Simulation summary

Compound	Symmetry	System	Method	Remark	Calculated widest gap in the density of states around EF [eV]	Calculated energy gap between occupied and unoccupied states [eV]
orthorhombic BeZn7Te8	Amm2	Ga at the Zn position (site 2 of 4), substituted fraction x = 1/14	DFT (PBEsol)	-	0.670	0.000
triclinic CsInBr3	P-1	-	hybrid DFT (HSE06)	-	3.686	3.686
GdTl9Te6	I4/m	-	hybrid DFT (HSE06)	doubtful	0.630	0.630
cubic BeCd3Se4	P-43m	Ga at the Cd position, substituted fraction x = 1/12	r²SCAN+rVV10	-	1.436	0.000
orthorhombic AtCl3	Cmc2_1	Br at the Cl position (site 3 of 3), substituted fraction x = 1/24	HSE06+D3(BJ)	-	2.347	2.347
GaAl7As8	Amm2	-	TASK	-	2.445	2.445
tetragonal BeZnSn2As4	I-4	Pb at the Sn position (site 1 of 2), substituted fraction x = 1/10	hybrid DFT (HSE06)	-	0.996	0.996
monoclinic Cd3S2Te	Cm	neutral Te vacancy (site 2 of 2), supercell of 36 atoms	vdW-DF-cx	-	0.879	0.879